Simulation summary

When Na migration by the interstitial mechanism in GaSb (F-43m) (zinc-blende, charge +1) is calculated with r2SCAN, the 3D migration barrier is 0.94 eV.
When calcium vacancy migration in CaAl2O7B2 (R-3c) (ion charge: 2, path: the easiest) is calculated with HSE06 on a learned potential's paths, the activation energy for migration is 3.37 eV.
We ran HSE06 on a learned potential's paths on tin vacancy migration in SnBr2 (Pnma) (ion charge: 2, path: the easiest) and found that its activation energy for migration is 0.89 eV.
When migration of the hydrogen interstitial in Ge (Fd-3m) (diamond-cubic, q = +1) is calculated with r2SCAN, the 3D migration barrier is 0.59 eV.
When Ni migration by the interstitial mechanism in BeO (P63mc) (wurtzite, charge 0) is calculated with HSE06, the migration barrier in the (0 0 1) plane is 0.43 eV.
When migration of the cobalt interstitial in Ga2O3 (β-phase, q = +1, unpaired electrons: 2) is calculated with CCSD(T) embedded in RPA+ (remark: The program warned of embedding_open_shell_cut; this method missed its lab check), the migration barrier along [0 1 0] is 0.09 eV.
When In migration by the interstitial mechanism in AlN (wurtzite, charge +1) is calculated with RPA+ on r2SCAN's orbitals (remark: r2SCAN's barrier changed by +0.47 eV from the smaller supercell to the larger, so it may not be converged in the cell's size; this method missed its lab check), the migration barrier in the (0 0 1) plane is 0.50 eV.
When lithium vacancy migration in hexagonal Li2O2 (P63/mmc) (ion charge: 1, path: the easiest) is calculated with HSE06 on a learned potential's paths, the activation energy for migration is 0.35 eV.
We ran CCSD(T) embedded in RPA+ on migration of the chlorine interstitial in GaN (wurtzite, q = -1) (remark: this method missed its lab check) and found that its migration barrier in the (0 0 1) plane is 1.21 eV.
We ran r2SCAN on migration of the iron interstitial in BN (F-43m) (zinc-blende, q = +2) (remark: At the highest saddle the closed shell isn't the lowest electronic state) and found that its 3D migration barrier is 3.58 eV.
When migration of the chlorine interstitial in CaF2 (Fm-3m) (fluorite-type, q = -1) is calculated with HSE06 (remark: In r2SCAN a form with the displaced host atom further from the guest, or the host further rearranged, lies up to 0.5 eV below the lowest compact form; The lowest form's or the saddle's largest moves, in the smaller cell and then in HSE06, add up to over 0.8 Å, so HSE06's value is less sure), the 3D migration barrier is 0.47 eV.
When migration of the bromine interstitial in AlAs (F-43m) (zinc-blende, q = +1) is calculated with r2SCAN, the 3D migration barrier is 1.27 eV.
We ran r2SCAN on Zr migration by the interstitial mechanism in SiGe (ordered zinc-blende, charge 0, unpaired electrons: 2) and found that its 3D migration barrier is 2.09 eV.
When vacancy-mediated fluorine diffusion on the oxygen sublattice in MgO (rock-salt, q = +1) is calculated with r2SCAN (remark: At the highest saddle the closed shell isn't the lowest electronic state; this method missed its lab check), the 3D migration barrier is 4.31 eV.
When migration of the hafnium interstitial in BAs (zinc-blende, q = 0) is calculated with CCSD(T) embedded in RPA+ (remark: The region's orbitals weren't clearly set apart from the rest in both structures, so the two regions may not be alike; The program warned of embedding_orbital_count_uncertain; this method missed its lab check), the 3D migration barrier is 2.28 eV.
We ran HSE06 on migration of the zinc interstitial in MoS2 (P63/mmc) (bulk 2H, q = +2) and found that its migration barrier in the (0 0 1) plane is 0.44 eV.
When Br migration by the interstitial mechanism in HfO2 (polar orthorhombic, charge -1) is calculated with RPA+ on r2SCAN's orbitals (remark: In r2SCAN a form with the displaced host atom further from the guest, or the host further rearranged, lies up to 0.3 eV below the lowest compact form; this method missed its lab check), the migration barrier along [0 0 1] is 1.14 eV.
We ran r2SCAN on a learned potential's paths on migration of the selenium interstitial in DySe (Fm-3m) (path: the easiest) and found that its activation energy for migration is 0.32 eV.
In the lab, Mo (phase not stated) shows an activation energy of diffusion of 4.9 eV (for Ta, 2098 to 2449 K, tracer). We ran r2SCAN on vacancy-mediated tantalum diffusion on the molybdenum sublattice in Mo (Im-3m) (bcc) and found that its 3D migration barrier is 1.50 eV, its maximum saddle-point energy of jumps in which the solute moves is 1.46 eV, its E_a for diffusion is 4.58 eV, its vacancy formation energy is 3.07 eV and its binding energy between a solute atom and a vacancy (positive if favourable) is -0.01 eV.
When tellurium vacancy migration in In5Te6 (C2/m) (path: the easiest) is calculated with r2SCAN+rVV10 on a learned potential's paths, the activation energy for migration is 1.41 eV.
We ran HSE06 on Cl migration by the vacancy mechanism in CdTe (F-43m) (zinc-blende, on Te's site, paired with a vacancy of Te, charge +3) (remark: The guest and the vacancy have formal charges of one sign, so they may repel, and be kept together only by the definition; The lowest form's or the saddle's largest moves, in the smaller cell and then in HSE06, add up to over 0.8 Å, so HSE06's value is less sure) and found that its 3D migration barrier is 1.10 eV and its maximum saddle-point energy of jumps in which the solute moves is 0.40 eV.
We ran HSE06 on migration of the titanium interstitial in WS2 (P63/mmc) (bulk 2H, q = +2, unpaired electrons: 2) (remark: r2SCAN's barrier changed by -0.15 eV from the smaller supercell to the larger, so it may not be converged in the cell's size) and found that its migration barrier in the (0 0 1) plane is 0.99 eV.
When migration of the antimony interstitial in SiC (3C, q = +3) is calculated with RPA+ on HSE06's orbitals (remark: r2SCAN's barrier changed by -0.59 eV from the smaller supercell to the larger, so it may not be converged in the cell's size; In r2SCAN a form with the displaced host atom further from the guest, or the host further rearranged, lies up to 0.5 eV below the lowest compact form; this method missed its lab check), the 3D migration barrier is 3.41 eV.
We ran RPA+ on HSE06's orbitals on migration of the titanium interstitial in HfSiO4 (zircon-type, q = +4) (remark: r2SCAN's barrier changed by +0.55 eV from the smaller supercell to the larger, so it may not be converged in the cell's size; this method missed its lab check) and found that its migration barrier along [0 0 1] is 1.25 eV.